bare Cu(111) surface, hydridodimethylaluminium adsorbed, lateral cell area: 0.88 nm² by rev-vdW-DF2//r2SCAN+rVV10 (remark: this method missed its lab check on desorption) -> molecular adsorption energy (negative if bound) -1.38 eV
amorphous Si3N4 with surface densities of 4.3 NH2 and 4.3 NH per nm², reaction N-H* + HfCp(NMe2)3 → N-Hf(C5H5)(NMe2)2* + HNMe2 (HfCp(NMe2)3 = (cyclopentadienyl)tris(dimethylamido)hafnium) at a full inhibitor layer of CF3COOH (bound by CF3COOH + NH2* → C2O2F3* + NH3; 3.4 per nm²), lateral cell area: 1.16 nm² by optB88-vdW//r2SCAN+rVV10 (remark: not checked against measurements; from a constrained structure, not a true saddle; its edge-sharing tetrahedra may be unusually reactive; one patch of a glass that a learned potential made; the slab has a lower form) -> transition-state energy (relative to the separated reactants) 1.62 eV, activation barrier (from the adsorbed state) 2.67 eV, shift of the transition-state energy by the inhibitor (inhibited less uninhibited surface, each at its best site) 2.23 eV
bare W(110), C atom (in C2H6Al; bonded to 3 H and Al, and to W of the surface) of the adsorbed product of the step AlMe3 → AlMe2* + Me*, coverage 0.88 per nm² by RPBE ΔSCF on r2SCAN+rVV10 geometries (remark: its lab check passed, but had no case like this; the product may have lower forms) -> core-level C 1s binding energy (from the Fermi level, calibrated to one measured line) 283.50 eV
the reaction Al(C2H5)F2* → AlF2* + C2H5* on Al/Ir-terminated IrAl(110) by rev-vdW-DF2 (remark: the saddle has no imaginary mode on a rigid slab; an earlier saddle may be higher) -> Al-C distance in the transition state (breaking bond) 2.83 Å, net Bader charge on the adsorbate in the transition state 0.29 e, zero-point correction to the forward barrier -0.02 eV
am-Al2O3 with a surface OH concentration of 7.2 per nm², surface Al atom (bonded to 4 O; 3.4 Å below the adsorbate-free surface's top heavy atom) beside intact adsorbed MoF6, adsorbed at an areal density of 0.90/nm² by r2SCAN ΔSCF on r2SCAN+rVV10 geometries (remark: its lab check passed, but had no case like this; one small patch, and a learned potential made the glass; the surface is metastable, as it has a lower form; includes a rearrangement of the slab; its calibration, in a metal, may not carry over; at best metastable, as a reacted form is lower; a bond of the surface opens) -> core-level Al 2p3/2 binding energy (from the vacuum level of the adsorbate-free surface, calibrated to one measured line) 79.95 eV
gas-phase dissociative electron attachment e⁻ + CrO2H(OiPr) → Cr(O)H(OiPr) + O⁻ by ωB97M-V//ωB97X-D3(BJ) (remark: not checked against measurements; the double hybrid and the other functionals disagree) -> thermochemical threshold energy at 0 K 2.83 eV
surface reaction cyclo[CH2CH2CH2CHCH](ads) → cyclo[CH2CH2CHCHCH](ads) + H(ads) on Mo(321) by harmonic transition-state theory on rev-vdW-DF2 (remark: this method missed its lab check on barriers) -> log10 of the forward rate constant in s⁻¹ (200 °C) 11.5, log10 of the forward rate constant in s⁻¹ (300 °C) 11.6, log10 of the forward rate constant in s⁻¹ (400 °C) 11.7, log10 of the backward rate constant in s⁻¹ (300 °C, per site at unit coverages) 5.2, log10 of the reaction probability per collision from the gas (300 °C) 0.0
amorphous InGaZnO4, O atom (bonded to 3 Ga; 3.32 Å from the defect) at an O vacancy (charge 0; the missing O was bonded to 1 In, 1 Ga and 2 Zn; nearest metals In at 1.7 Å, Zn at 1.9 Å, Zn at 2.1 Å, Ga at 2.6 Å and In at 3.3 Å) by r²SCAN (remark: such values missed their lab check; a learned potential made the glass) -> quadrupole coupling C_Q of ¹⁷O 4.98 MHz, field-gradient asymmetry η 0.73